First-principles data

At the AM05 level, MgY4Ga3 (P4/mmm) (remark: doubtful: it includes the strain energy of another functional's geometry) shows a formation enthalpy of -0.5 eV/atom.

According to PBEsol, hexagonal Li7Sb (P-6m2) has a formation enthalpy of -0.3 eV/atom.

According to r2SCAN, Ag2ZnGeSe2Te2 (C2) has a formation enthalpy of -0.3 eV/atom.

At the PBEsol level, monoclinic Fe2CoPd3 (P2/m) shows a formation enthalpy of 0.0 eV/atom.

According to r2SCAN, tetragonal BaSrGa2Al2 (P4mm) has a formation enthalpy of -0.5 eV/atom.

According to PBEsol, tetragonal BaScO2F (P4/mmm) has a formation enthalpy of -3.5 eV/atom.

According to r2SCAN, rhombohedral C5As4 (R3c) (remark: doubtful: it includes the strain energy of another functional's geometry) has a formation enthalpy of 1.3 eV/atom.

At the r²SCAN+rVV10 level, trigonal Li2HfBr6 (P-31m) shows a formation enthalpy of -1.9 eV/atom.